DFT results

Q: What does DFT-r2SCAN give for Ca3RhC3N3 [P6_3/m, no. 176]?
A: The Vzz(Ca) is 2.34 ×10²¹ V/m², the asymmetry parameter of the electric field gradient at Ca is 0.52, the modulus of the calcium nuclear quadrupole coupling e²Qq/h is 2.30 MHz, the highest nuclear quadrupole resonance frequency of calcium is 0.480 MHz, the Vzz(Rh) is 6.18 ×10²¹ V/m² and the asymmetry parameter of the electric field gradient at Rh is 0.00.

Q: What does r2SCAN+U give for rubidium vanadyl phosphate [P2_12_12_1, no. 19]?
A: The nearest-neighbour bond length d(P–O) is 1.52 Å, the nearest-neighbour bond length d(V–O) is 1.59 Å and the nearest-neighbour bond length d(Rb–O) is 2.86 Å.

Task: estimate the DFT-r2SCAN result for RuMn8 [I4/mmm, no. 139].
Answer: magnetic polarization J 0.009 T and spin polarisation at the Fermi level 64 %

Task: estimate the DFT-r2SCAN result for Ni4Hf3Ge4 [Immm, no. 71].
Answer: mean atoms-in-molecules (AIM) charge on Hf 1.64 e, mean atoms-in-molecules (AIM) charge on Ni -0.44 e and mean atoms-in-molecules (AIM) charge on Ge -0.79 e